Computed values

According to r2SCAN, arsenic substituting for phosphorus in InB4N4P (R3m, rhombohedral) (25% As) has a density of states within about 0.4 eV of the Fermi level of 0.127 states/eV per atom.
At the HSE06 level, the neutral molybdenum self-interstitial in WTiMo2Se8 (Pmm2, orthorhombic) (24-atom cell) (remark: doubtful: the average over energy may be far from the value at the Fermi level itself, and can even change the other way) shows a density of states within about 0.4 eV of the Fermi level of 0.037 states/eV per atom.
At the HSE06 level, Ti substituting for Nb in MgNbPd6 (P4/mmm) (1 in 4) shows a density of states within about 0.4 eV of the Fermi level of 0.355 states/eV per atom.
According to LDA, scandium substituting for tantalum in A15 Ta3Au (16.7% Sc) has a density of states within about 0.4 eV of the Fermi level of 0.834 states/eV per atom.
At the HSE06 level, a neutral vacant tin site in Hf3SnN2 (P63/mmc, hexagonal) (36-atom cell) shows a density of states within about 0.4 eV of the Fermi level of 0.270 states/eV per atom.
According to r2SCAN+D3(BJ), a neutral vacant silicon site (5-fold site) in Pt2GeSi2 (P-1, triclinic) (30-atom cell) has a density of states within about 0.4 eV of the Fermi level of 0.313 states/eV per atom.
At the PBEsol level, lithium substituting for calcium in CaCu2O3 (Pmmn, orthorhombic) (1 in 8) shows a density of states within about 0.4 eV of the Fermi level of 0.262 states/eV per atom.
At the MS-B86bl level, a neutral vacant palladium site (site 1 of 3) in PdNi2Se2 (C2/m, monoclinic) (40-atom cell) shows a density of states within about 0.4 eV of the Fermi level of 0.746 states/eV per atom.
At the HSE12s level, Pd23SiIn8 (I-4m2, tetragonal) shows a density of states within about 0.4 eV of the Fermi level of 0.283 states/eV per atom.
At the r2SCAN level, oxygen substituting for nitrogen (next to 3 Ta and 3 W) in TaW3N4 (P-6m2, hexagonal) (1 in 16) (remark: doubtful: the cells may differ in a second way, such as a distortion that only some of them made, so their differences needn't come from the stated change) shows a density of states within about 0.4 eV of the Fermi level of 0.372 states/eV per atom.
According to rVV10, A15 Nb3Si (Pm-3n, cubic) has a density of states within about 0.4 eV of the Fermi level of 1.085 states/eV per atom.
At the HSE06 level, selenium substituting for tellurium (4-fold site) in Zr4BTe4 (C2/m, monoclinic) (1 in 12) shows a density of states within about 0.4 eV of the Fermi level of 0.264 states/eV per atom.